Al₂SiO₅ on (0001) GaN, N atom (bonded to 3 Ga at 1.90 to 1.92 Å and 1 Al at 2.06 Å; 3.3 Å from the defect's centre; 1.0 Å into the GaN from the interface at the N face (000-1) of GaN) at an N dangling bond (backed by three Ga) with S in place of the N (charge 0; 0.6 Å into the GaN from the interface at the N face (000-1) of GaN) in a stack by HSE06 ΔSCF (remark: atoms' shifts narrowly missed their lab check; one small model of the interface) → core-level N 1s binding-energy shift (relative to the same atom without the defect) -0.05 eV
an O vacancy near the interface of HfSiO4 on Si(001), 7.4 Å into the amorphous HfSiO4 from interface 2, the lower (001) face of Si against HfSiO4, at a site bonded to 1 Hf + 1 Si by hybrid DFT (HSE06) (remark: one site in one model) → net spin moment (charge state +2) 0.00 μB, shortest distance across the vacancy, Si-Hf (charge state +2) 5.24 Å
Sb-for-Ti substitution in amorphous Ti₃₅Al₁₅N₅₀, mean over sites by DFT (r2SCAN) (remark: a learned potential made the glass) → Bader charge of Sb 0.46 e, Bader volume of Sb 22.0 Å³, magnetic moment of Sb 0 μB, distance from Sb to its nearest atom 2.09 Å
β-Ga2O3 [C2/m], Hf on Ga's site next to a vacancy of Ga, on the Ga site with 4 O neighbours at a mean 1.84 Å and the Ga site with 4 O neighbours at a mean 1.84 Å, net spin 1 μB at charge -1 and 0 μB at charge -2, in a metastable form at charge -1 by HSE06 + one-dimensional multiphonon theory (remark: it has rearranged away from the named sites; one charge is never the lowest (negative U); the carrier changes its orbital on the way; the host also self-traps holes; from an extrapolated curve; near or past the s-wave limit, so it only shows fast capture; such values missed their lab check badly, and real capture can be far faster) → direct multiphonon capture cross-section at 300 K (hole capture at charge -2) 1.1e-13 cm², direct multiphonon capture cross-section at 150 K (hole capture at charge -2) 1.9e-13 cm², direct multiphonon capture cross-section at 450 K (hole capture at charge -2) 7.4e-14 cm², direct multiphonon capture coefficient at 300 K (hole capture at charge -2) 6.4e-07 cm³/s, activation energy of the capture cross-section near 300 K (hole capture at charge -2) -0.02 eV
SiHI2 adsorbed on Si-terminated tetragonal WSi2(112) precovered with 14.5 Si per nm², 1.24 nm² cell by rev-vdW-DF2 (remark: an adsorbed state may be short-lived; the search may have missed a lower arrangement of the layer) → shortest bond from adsorbate Si to surface Si 2.34 Å, longest I-Si bond length within the adsorbate 2.50 Å, Si-H bond length within the adsorbate 1.49 Å
wurtzite ZnO with Cd on 25% of the cation sites, (0001) film at +2% biaxial strain, one quasi-random Zn36Cd12O48 cell, lowest unconstrained path found for polarization reversal in 48 formula units by HSE06 on r2SCAN+rVV10 geometries → calculated band gap (at the transition state) 2.1 eV
the reaction Mo(NH)(PF3)4* → Mo(PF3)4* + NH* on Mo/N-terminated β-Mo2N(001) by rev-vdW-DF2 (remark: this method missed its lab check; a bond is so stretched that an adsorbate may be little more than its pieces; further bonds break past the saddle) → activation barrier from the adsorbed reactant 0.46 eV
A-La₂O₃, cobalt substituting for lanthanum (Co(La)), net spin 4 μB at charge 0 and 3 μB at charge -1 by DD-r2SCAN (remark: such barriers missed their lab check, and real ones can be far lower) → classical capture barrier from the configuration-coordinate curves (electron capture at charge 0) 1.05 eV, Marcus capture barrier (electron capture at charge 0) 0.88 eV
hexagonal 2H-MoSe₂ (P63/mmc) with Se sites 2.08% occupied by F (6.7×10²⁰ dopants/cm³), bulk layered crystal, periodic array of neutral dopants, at the undoped r2SCAN+rVV10 lattice, site symmetry m, no spin-orbit coupling by TASK on r2SCAN+rVV10 geometries (remark: not checked against measurements; another form is close in energy, and other methods may prefer it) → shift on doping of the lowest level into which the conduction band edge splits (majority spin) -0.074 eV, spectral weight of the lowest level into which the conduction band edge splits (majority spin) 14 %, shift on doping of the second-lowest level into which the conduction band edge splits (majority spin) 0.012 eV, spectral weight of the second-lowest level into which the conduction band edge splits (majority spin) 70 %
monoclinic ZrO₂ [P2₁/c], gold substituting for zirconium (Au(Zr)), charge -2, spin 1/2, about C1 symmetry by PBEsol on HSE06 geometries → net spin on all the Au atoms 0.47 electrons, net spin on all the O atoms 0.47 electrons, net spin on all the Zr atoms 0.06 electrons
BAs [F-43m], In on B's site at the As core of the 90° Shockley partial, Burgers vector 1/6⟨112⟩, line along ⟨110⟩, glide plane (111), core structure: glide set, with the double-period reconstruction, one defect per 13.5 Å of line by dielectric-dependent r2SCAN hybrid on r2SCAN geometries (remark: the same calculation in r2SCAN missed its lab check in Si; the core shifts or is rebuilt, so it depends on the defects' spacing; includes the potential of a charged line, which depends on the cell) → binding energy to the dislocation (positive if they attract, Fermi level 46% of the way up the gap, charge -2 at the core and 0 in the bulk) 2.17 eV
Al(N(CH3)2)Cl adsorbed on Al/Cu-terminated θ-CuAl2(101) by r2SCAN+rVV10//rev-vdW-DF2 (remark: the same calculation in rev-vdW-DF2 missed its lab check) → formation energy (against Al(s), CH4(g), NH3(g), HCl(g) and H2(g)) -0.96 eV